Simulation summary

LAK on r²SCAN geometries predicts that an O atom (bonded to 1 In, 1 Ga and 2 Zn; 3.18 Å from the defect) at an O vacancy holding two H (charge +2; as one H on metal and a hydroxyl; the missing O was bonded to 2 In and 2 Zn; nearest metals Zn at 1.7 Å, Zn at 1.9 Å, In at 2.9 Å, In at 3.4 Å and Ga at 3.5 Å) in melt-quenched amorphous InGaZnO4 (quench rate 270 K/ps) (remark: such values missed their lab check; a learned potential made the glass; includes a lasting rearrangement of the glass) has a ¹⁷O QCC (C_Q) of 2.06 MHz.
transition-state theory on HSE06-D3(BJ)//r²SCAN+rVV10 gives the reaction O-[C4H12NSi]* + Ru(dmpd)2 → O-Ru(dmpd)* + [C4H12NSi]dmpd (Ru(dmpd)2 = bis(2,4-dimethylpentadienyl)ruthenium) at a full inhibitor layer of bis(dimethylamino)dimethylsilane (bound by SiMe2(NMe2)2 + H* → SiC4H12N* + C2H7N; 2.1 per nm²), less one molecule per cell, on amorphous SiO2 with 4.1 OH/nm² (1.45 nm² slab cell, gas phase at 10 Pa) (remark: not checked against measurements; from a constrained structure, not a true saddle; one patch of a glass that a learned potential made; the reference layer relaxed to a lower form; the slab has a lower form; with estimated vibrations) a log10 k_fwd (k_fwd in s⁻¹, adsorbed reactant) at 250 °C of -33.0.